Simulation summary

amorphous In-Ga-Zn oxide (In:Ga:Zn = 2:3:1), In atom (with a share of the trapped electrons; neighbours O at 2.14, 2.15, 2.19 and 2.23 Å; nearest metal In at 2.92 Å; 2.05 Å from the defect) at an O vacancy holding one H (charge -1; as H on metal; the missing O was bonded to 2 In and 2 Ga; nearest metals In at 1.6 Å, In at 2.1 Å, Ga at 2.2 Å, Ga at 2.3 Å and Zn at 3.4 Å) by LAK ΔSCF on r2SCAN geometries (remark: not checked against measurements; a learned potential made the glass; metals trap two of the electrons, and in HSE06 such forms are almost never as stable as charge +1; without the cell's charged background, about 0.2 eV higher per unit of positive charge) -> In 3d chemical shift in binding energy, referenced to the average of all In sites in the defect-free film -0.75 eV
4H-SiC, H interstitial defect next to the C vacancy (Hᵢ–V_C), cubic-like C lattice site (k), N↑ − N↓ = 1 at charge +2 and 0 at charge +1 (moments in μB), local-minimum but not lowest-energy structure at charge +2 by HSE06 (remark: one charge is never the lowest (negative U)) -> ε(+2/+1) − Ev 0.67 eV, Ec − ε(+2/+1) 2.47 eV
Ta((CH3)3CN)(HN(CH3)2)(NH) adsorbed on N-terminated ε-TaN(10-11) by RPBE//rev-vdW-DF2 (remark: the same calculation in rev-vdW-DF2 missed its lab check) -> formation energy (reference phases: Ta(s), CH₄(g), NH₃(g), H₂(g)) 3.28 eV
Ge(111), with one H on each top Ge atom, etch step (*Ge)GeH2Cl → *GeH + GeHCl(g) (GeHCl leaving), 1.25 nm² cell by HSE06-D3(BJ)//r2SCAN+rVV10 with a ωB97M-V cluster correction (remark: r2SCAN+rVV10 missed its lab check on desorption) -> reaction energy E_rxn with the separated products as the final state 1.72 eV
monoclinic HfO₂ (P2₁/c), Nb atom occupying a Hf lattice site next to a Lu atom occupying a Hf lattice site (Nb_Hf–Lu_Hf), charge +1, spin 1/2, about C1 symmetry, nucleus: O with 1 Nb at 1.89 Å, 1 Hf at 2.21 Å and 1 Lu at 2.21 Å, 2.85 Å from the atom with the most spin by HSE06 -> ¹⁷O A-tensor eigenvalue of smallest magnitude -0.79 MHz, ¹⁷O A-tensor eigenvalue of intermediate magnitude -1.12 MHz, ¹⁷O principal hyperfine coupling constant (largest in magnitude) -13.5 MHz, core spin-polarisation contribution to A_iso(¹⁷O) 3.42 MHz
SiH₃ on Si-terminated PtSi(011) (cell axes b < a < c) pre-covered with 6.3 Cl/nm², surface cell area 1.58 nm² by RPBE//rev-vdW-DF2 (remark: the same calculation in rev-vdW-DF2 missed its lab check on clean surfaces; the surface itself rearranges) -> formation energy w.r.t. SiH₄(g) + H₂(g) 0.46 eV, change in E_ads with respect to the pristine surface (positive = less strongly bound) 1.05 eV
amorphous-phase GeS₂, reaction S-S + HCl → S-Cl + H-S of one molecule with one S-S bond, at one 2.05 Å bond picked for a low transition state, with the attacked S bonded to 1 S and 1 Ge, and the leaving S to 1 S and 1 Ge at an angle of 100° to the bond, in the product by r2SCAN+rVV10 (remark: a learned potential made the glass; the attacked bond doesn't fully break) -> internuclear distance r(S–S), attacked atom to leaving atom 2.48 Å, S···Cl separation of the attacked centre and the guest molecule's Cl 2.15 Å, separation between the incoming molecule's Cl and the transferred H 5.11 Å, distance between the leaving S and the transferred H 1.36 Å
one NO molecule on free-standing graphene with a six-atom pore (one ring), dissociatively chemisorbed by RPBE-D3(0) on r2SCAN+rVV10 geometries (remark: one such state, which may not be the lowest; the spin state depends on the k-mesh) -> magnitude of the strongest oppositely oriented atomic moment, PAW-sphere integration 0.51 μ_B, maximum atomic magnetic moment, absolute value integrated over the PAW sphere 0.51 μ_B
bare beta-Ga₂O₃ (010), band of the symmetric Mo-O stretch of O bonded to Ga and Mo (mixed with the Ga-O stretch of O bonded to Ga and Mo; one mode per cell) at the reacting site after the step MoO2Cl2 → MoO2Cl* + Cl*, cell area 1.4 nm² by PBEsol (remark: not checked against measurements; other bonds also changed, which the equation doesn't show; the product may have lower forms) -> IR intensity per cell with the field normal to the surface 52 km/mol
ZrO₂:Sn (Pca2₁, Sn on 6.25% of cation sites), epitaxially strained to the (001) plane of the polar phase at -2% biaxial strain, in its own lowest-energy orientation, single Zr₃₀Sn₂O₆₄ SQS by r2SCAN+rVV10 (remark: not checked against measurements) -> pseudocubic short-axis length 4.956 Å, intermediate pseudocubic lattice constant 5.170 Å, maximum pseudocubic lattice parameter 5.294 Å
bare Cu(111), C atom (bonded to H, 2 C and Zr; one of 5 alike) of intact adsorbed ZrCp(NMe2)3, coverage 0.67 per nm² by r2SCAN ΔSCF on r2SCAN+rVV10 geometries (remark: its lab check passed, but had no case like this; a charge-transfer final state, so the main line may lie higher) -> BE(C 1s) relative to the Fermi edge with single-line experimental calibration 285.27 eV
MoSi₂ (I4/mmm), O interstitial defect (Oᵢ), O at its preferred site, with 2 Si and 2 Mo in its coordination shell by r2SCAN -> lowest of the three local vibrational mode energies of O (host atoms fixed) 59 meV, O vibrational energy ħω (middle of three modes, frozen host lattice) 62 meV, highest vibrational mode energy ħω of O (host atoms fixed) 82 meV
otherwise H-terminated Si(001)-2×1, band of the antisymmetric Ge-H stretch of GeH2 bonded to two Ge (one mode per cell) at the reacting site after the step Ge2H6(g) → Ge2H5* + H* (at the two atoms of one dimer (bare Ge and bare Ge)), cell area 2.4 nm² by rev-vdW-DF2 (remark: not checked against measurements; the product may have lower forms) -> IR intensity per cell with the field normal to the surface 5.3 km/mol
an antiparallel bilayer of boron phosphide in Ab Cb stacking, sites lettered from the bottom, anions in capitals by optB86b-vdW (remark: not checked against measurements) -> energy relative to Ab Ba stacking -49.07 meV per unit cell, vertical separation between the closest atomic planes of neighboring layers 3.585 Å, frequency of the shearing vibration between rigid layers 34.5 cm^-1, rigid-layer compressional mode frequency 73.2 cm^-1
an O vacancy with added 2 H near the interface of orthorhombic Hf0.5Zr0.5O2(100) on amorphous Al2O3, 0.0 Å into the amorphous Al2O3 from interface 1 by HSE06 (remark: one site in one model; a lower structure may be missing; the passivant doesn't stay bonded at the defect; binding against interstitial H probably comes from the glass's unlike sites, not an attraction; a nearby site is lower; a lower state of another sort isn't counted; its depth differs with its charge; not checked against measurements) -> binding energy (positive if bound) relative to 2 separate atoms of interstitial H 6.5 Å into the orthorhombic Hf0.5Zr0.5O2 (Fermi level at mid-gap of orthorhombic Hf0.5Zr0.5O2) 0.47 eV
Sc solute at the CSL-matched Cu(111)‖Ru(0001) interface, 0.72 nm² of interface per solute atom, supercell with 13:12 surface cells, rotation angle 16.1°, in-plane strains in Ru of -2.7% and -2.7% by RPBE (remark: not checked against measurements; an idealized interface, with no sites tried inside the Ru) -> minimum segregation energy over all sites, relative to a substitutional site in bulk Cu (negative if bound) -0.64 eV
wurtzite ZnO (P6₃mc), Li interstitial defect next to a Cu atom occupying a Zn lattice site (Liᵢ–Cu_Zn), charge +1, spin 1/2, about C1 symmetry, nucleus: O with 4 Zn at 1.96 to 1.98 Å, 4.79 Å from the atom with the most spin by HSE06 -> isotropic ¹⁷O hyperfine constant A_iso -1.15 MHz, axial component of the ¹⁷O hyperfine tensor, (A∥ − A_iso)/2 -0.56 MHz, ¹⁷O quadrupole coupling constant 0.16 MHz, asymmetry of the EFG tensor 0.38, N↑ − N↓ in the atom's Voronoi cell 0.003 electrons, p-orbital spin population in the atom's PAW sphere 0.002 electrons
plasma-free ALD of Ru on Ru(101̄1) with Ru(CH2=CHCH=CH2)(C6H5C2H5) dosed first and H₂O second, doses: 10 Pa for 2 s then 100 Pa for 10 s, with 5 s purges, PhEt: ethylbenzene by a mean-field microkinetic model on optB88-vdW//rev-vdW-DF2 (worse than guessing on published processes) (remark: this model missed its lab check; the precursor already loosens a ligand as it lands; the model has no sink for the precursor's carbon, so any that stays limits growth) -> ALD window lower temperature limit, 50–400 °C scan 275 °C
single Al adatom on the Al_0.75Mo_0.25 surface alloy on Al(111) (alloyed in the top layer only) by RPBE (remark: not checked against measurements; the added element's arrangement is assumed) -> surface migration energy by the hopping mechanism, easiest direction 0.459 eV, Ea (exchange mechanism, adatom with surface atom) 0.103 eV
bare TiN(100), Hf atom (bonded to 10 C and 2 Cl) of intact adsorbed HfCp2Cl2, coverage 0.86 per nm² by r2SCAN+rVV10 -> smallest bond length d(Hf–C) 2.44 Å, max. Hf-C bond distance 2.52 Å, smallest bond length d(Hf–Cl) 2.47 Å, max. Hf-Cl bond distance 2.48 Å, perpendicular height above the outermost heavy atom of the adsorbate-free substrate 4.2 Å
N vacancy with added F near the interface of Si₃N₄ on the polar faces of GaN, 3.9 Å deep in GaN, interface 1, Ga-face (0001) GaN/Si₃N₄ by r2SCAN (remark: one site in one model; the same calculation in HSE06 missed its lab check) -> (+2/0) charge transition level above the VBM of GaN 1.95 eV
NH₂OH + SiH(OH)₃ → Si(OH)₃(ONH₂) + H₂ (in water), in pure water, 1 M undissociated molecules, continuum solvation only by ωB97M-V/SMD//B3LYP-D4 (remark: checked against only a few measurements) -> ΔG of reaction (25 °C) -74.4 kJ mol⁻¹, electronic reaction energy -73.5 kJ mol⁻¹
In-Ga-O in the amorphous phase (In:Ga at. ratio 1:5), O atom (neighbours Ga at 1.84 Å (which has 4 O), Ga at 1.89 Å (4 O), Ga at 1.95 Å (5 O); 2.39 Å from the defect) at an O vacancy holding one H (charge +1; as H on metal; the missing O was bonded to 4 Ga; nearest metals Ga at 1.9 Å, Ga at 2.2 Å, Ga at 2.3 Å, Ga at 2.5 Å and Ga at 3.3 Å) by LAK on r2SCAN geometries (remark: such values missed their lab check; a learned potential made the glass) -> NQCC C_Q for ¹⁷O 6.10 MHz, asymmetry ηQ of the quadrupole coupling tensor 0.47
first transition state in the aqueous cleavage of the Si-O bond of Si(OH)3-OSi(CH3)3 (a cluster model of a silylated oxide or low-k film) by HF, 3 further explicit waters, etchant at 1 mol/L, associative path; at this point: Si-F forms and 2 H transfers by B3LYP-D4/C-PCM -> length of the Si–O bond to the leaving group 1.641 Å, modulus of the imaginary frequency ωi 505 cm^-1, Si-F distance (forming bond) 1.891 Å, angle of the bond being formed to the leaving-group bond 86 °